Calculated properties

crystal, symmetry, system, theory, remark, result
NiFe8, I4/mmm, -, EAM (force field), -, single-crystal elastic constant C44 141.8 GPa; Hill-averaged Poisson ratio 0.318; longitudinal sound speed in the polycrystalline material 6.162 km/s; transverse elastic wave velocity in the polycrystal 3.184 km/s; θD from the mean sound velocity 470.0 K
Hg4CdSe4Te, I-4m2, "(100) slab, 4.4 Å thin film", r²SCAN, -, theoretical minimum direct band gap 1.331 eV
ZnPS3, -, "Cd incorporated on the Zn sublattice (CdZn) in a sheet, 1-in-6 replacement", GGA-PBEsol, -, EA 3.70 eV
ordered Hf0.5Ti0.5C, R3m, -, r²SCAN, -, mean density of states in a window of roughly ±0.4 eV centred on EF 0.139 states/eV per atom
PdCoFeMn, P4mm, "(110) slab, 3.8 Å thin film", r²SCAN, -, magnetic moment per atom 2.39 μB/atom
ZrHfAsP, P-3m1, "Ta incorporated on the Hf sublattice (TaHf), 1-in-8 replacement", optB88-vdW, -, mean density of states in a window of roughly ±0.4 eV centred on EF 0.284 states/eV per atom
InZnGeAs3, Cm, "(010) slab, 4.1 Å thin film", r²SCAN, -, average nearest-neighbor distance ⟨dNN⟩ 2.407 Å; separation of the film's two opposite outermost atomic planes 2.662 Å; minimum interatomic distance 2.331 Å
Zn2Cd3S3Te2, I-4m2, "(100) slab, 8.4 Å thin film", r²SCAN, -, EA 3.96 eV
AlInPSb, Cm, "neutral P vacancy (VP) (site 2 of 4), supercell size: 32 atoms, reference: pure elements", mBEEF, doubtful: it includes the strain energy of another functional's geometry, E_f 3.63 eV
Cu3PdLa2As4, C222, -, r²SCAN, -, c 9.828 Å
BaScAuTe3, Cmcm, -, BEEF-vdW, doubtful: it includes the strain energy of another functional's geometry, formation enthalpy -1.09 eV/atom
InAg2Y5, I4/mcm, "neutral In vacancy (VIn), supercell size: 32 atoms, reference: pure elements", LDA, doubtful: it includes the strain energy of another functional's geometry, E_f 2.55 eV